Q: What does WC give for beta-NaN<sub>3</sub>?
A: The m<sub>h</sub>* (harmonic average over directions) is 2.259 mₑ.

Task: estimate the DFT-r2SCAN result for antifluorite Na<sub>2</sub>O (remark: doubtful).
Answer: m<sub>h</sub>* (harmonic average over directions) 5.375 mₑ

Task: estimate the PW91 result for O3-NaScO<sub>2</sub> ((0001) plane strained biaxially by -1%).
Answer: m<sub>h</sub>* (harmonic average over directions) 0.998 mₑ, ΔE vs. the undeformed cell 2.586 meV per atom and half-trace of the in-plane stress tensor (compression negative) -3.235 GPa

Q: What does DFT-PBEsol give for Ga2S3 in R-3c?
A: The m<sub>h</sub>* (harmonic average over directions) is 0.552 mₑ, the isotropic shear modulus μ (Hill approximation) is 31.47 GPa, the E<sub>VRH</sub> is 84.97 GPa, the elastic stiffness constant C<sub>11</sub> is 154.6 GPa and the elastic stiffness constant C<sub>12</sub> is 84.03 GPa.

Q: What does DFT-PBE give for ilmenite-type MgSiO<sub>3</sub> (at a pressure of 9 GPa) (remark: doubtful)?
A: The m<sub>h</sub>* (harmonic average over directions) is 2.415 mₑ.

Task: estimate the DFT-PBEsol result for B<sub>4</sub>P<sub>3</sub>N in Cm, no. 8 (remark: doubtful: the gap is so narrow that the bands may be inverted).
Answer: m<sub>h</sub>* (harmonic average over directions) 0.349 mₑ

Q: What does SCAN give for nitratine (NaNO<sub>3</sub>) (remark: doubtful)?
A: The m<sub>h</sub>* (harmonic average over directions) is 6.748 mₑ.

When unstrained CdTe (F-43m) is measured, the hole mass is 0.63 m_e, the shear modulus is 14.2 GPa and the Young's modulus is 38.4 GPa.
Q: What does DFT-PBEsol give for zinc-blende CdTe ((001) plane strained biaxially by +1%)?
A: The m<sub>h</sub>* (harmonic average over directions) is 0.126 mₑ, the isotropic shear modulus μ (Hill approximation) is 14.14 GPa, the E<sub>VRH</sub> is 38.01 GPa, the ΔE vs. the undeformed cell is 0.816 meV per atom and the half-trace of the in-plane stress tensor (compression negative) is 0.396 GPa.

Q: What does DFT-PBEsol give for LiNbO2 in P63/mmc (at 4 GPa)?
A: The m<sub>h</sub>* (harmonic average over directions) is 0.625 mₑ.

Measurements on ZnO (wurtzite, P63mc) at ambient pressure find a hole mass of 0.59 m_e.
Q: What does PBE+D3(BJ) give for zincite (ZnO) (at a pressure of 8 GPa)?
A: The m<sub>h</sub>* (harmonic average over directions) is 0.470 mₑ.

Q: What does DFT-PBEsol give for CdAlGaS<sub>4</sub> in I-4, no. 82?
A: The m<sub>h</sub>* (harmonic average over directions) is 0.496 mₑ, the isotropic shear modulus μ (Hill approximation) is 22.78 GPa, the E<sub>VRH</sub> is 57.77 GPa, the elastic stiffness constant C<sub>11</sub> is 61.61 GPa, the elastic stiffness constant C<sub>12</sub> is 27.65 GPa and the elastic stiffness constant C<sub>13</sub> is 34.59 GPa.

Task: estimate the DFT-PBE result for SrWS4 in I41/a.
Answer: m<sub>h</sub>* (harmonic average over directions) 1.468 mₑ

Q: What does PBEsol+D3(BJ) give for LiF in Fm-3m (+1% biaxial strain in the (111) plane) (remark: doubtful)?
A: The m<sub>h</sub>* (harmonic average over directions) is 2.272 mₑ.

Q: What does TPSS give for CsICl<sub>2</sub> in R-3m, no. 166?
A: The m<sub>h</sub>* (harmonic average over directions) is 1.521 mₑ.

Q: What does rSCAN give for K2CdCl4 in I4/mmm (remark: doubtful)?
A: The m<sub>h</sub>* (harmonic average over directions) is 1.308 mₑ.

Task: estimate the DFT-r2SCAN result for Al<sub>2</sub>BP<sub>3</sub> in I-4m2, no. 119 ([100] axis strained uniaxially by +1%).
Answer: m<sub>h</sub>* (harmonic average over directions) 0.347 mₑ